First-principles data

When Hf2PtNiGe2 in P-4m2 is calculated with SevenNet-l3i5+D3(BJ) (machine-learned potential), the formation energy is -0.87 eV per atom.
When PbIn4Te7 in P-3m1 is calculated with PBE+D3 (remark: doubtful: it includes the strain energy of another functional's geometry), the formation energy is -0.29 eV per atom.
When TaWS2Se2 in P3m1 is calculated with PET-OMAD-S (machine-learned potential) (remark: doubtful: it includes the strain energy of another functional's geometry), the formation energy is -0.85 eV per atom.
When Ti3Bi in P63/mmc is calculated with SevenNet-l3i5 (machine-learned potential), the formation energy is -0.13 eV per atom.
We ran r2SCAN on YAl3Te4 in I422 and found that its formation energy is -0.42 eV per atom.
We ran rev-vdW-DF2 on CuGeSb2S5 in P3m1 and found that its formation energy is -0.30 eV per atom.
When Cd2As2O7 (cadmium pyroarsenate) in Fd-3m is calculated with MACE-MPA-0 (machine-learned potential), the formation energy is -1.29 eV per atom.
When ZrSi in Fm-3m is calculated with SCAN, the formation energy is -0.73 eV per atom. In experiments on ZrSi (B27 orthorhombic, Pnma), the formation enthalpy is -35 kcal/mol.